Computed values

## the reaction NH* + O* → OH* + N* on Rh(111)
harmonic transition-state theory on RPBE//rev-vdW-DF2 results
log10 of the forward rate constant in s⁻¹ (200 °C, per site at unit coverages): -2.2
log10 of the forward rate constant in s⁻¹ (300 °C, per site at unit coverages): 0.6
log10 of the forward rate constant in s⁻¹ (400 °C, per site at unit coverages): 2.5
log10 of the backward rate constant in s⁻¹ (300 °C, per site at unit coverages): 3.6

## Co(CH3N(CH3)CH2CHN(CH3)CH3)Cl adsorbed on Co(0001)
rev-vdW-DF2 results
net Bader charge on the adsorbate: -0.34 e
work function change on adsorption (one adsorbate per 1.33 nm²): -1.45 eV
highest harmonic wavenumber of the adsorbate: 3074 cm-1

## InGaZnO4 (R3m) with Hf on 11.1% of the Ga sites (1.4×10²¹ cm⁻³), crystal with Ga and Zn in separate layers, periodic array of neutral dopants, at the undoped r2SCAN lattice, no spin-orbit coupling
HSE06 on r²SCAN geometries results
remark: this method missed its lab check
optical effective mass along c (undoped host with as many electrons in rigid bands): 0.534 m_e
optical effective mass perpendicular to c (undoped host with as many electrons in rigid bands): 0.424 m_e

## Au self-diffusion along the Σ11 (113)[1-10] symmetric tilt grain boundary in fcc Au
DFT (r2SCAN) results
remark: this method missed its lab check
migration barrier of the Au vacancy (along [1-10]): 0.16 eV
migration barrier of the Au vacancy (along [33-2]): 0.45 eV